Computed values

HISS predicts that an O dangling bond (backed by three Hf) near the interface of amorphous HfO2 on monolayer MoS2 (2.0 Å into the amorphous HfO2 from interface 1, Fermi level at the VBM of monolayer MoS2, against H2 molecules) (remark: one site in one model; not checked against measurements) has a formation energy in charge state -1, referenced to the H-passivated site of 2.87 eV.
r2SCAN gives an O dangling bond (backed by one Ge) near the interface of GeO2 on Ge(001) (5.0 Å inside amorphous GeO2 from interface 2, EF set at EV of Ge, exchange with H2 molecules) (remark: one site in one model; not checked against measurements) a formation energy in charge state -1, referenced to the H-passivated site of 2.64 eV.
HSE06 gives a near-interface dangling-bond defect on a Si atom bonded to three O atoms, in SiO2 on (110) silicon (model 2) (3.5 Å inside amorphous SiO2 from interface 1, EF set at EV of Si, exchange with H2 molecules) (remark: one site in one model; not checked against measurements) a formation energy in charge state 0, referenced to the H-passivated site of 1.84 eV and a formation energy in charge state -1, referenced to the H-passivated site of 3.82 eV.
HISS predicts that a •N≡Ga3 center near the interface of Al2SiO5 on GaN(0001) (Al2SiO5/N-polar GaN(000-1) interface 2, 1.2 Å away on the GaN side, EF = EV(GaN), relative to H2 molecules) (remark: one site in one model; not checked against measurements) has a formation energy in charge state 0, referenced to the H-passivated site of 2.61 eV and a formation energy in charge state -1, referenced to the H-passivated site of 4.43 eV.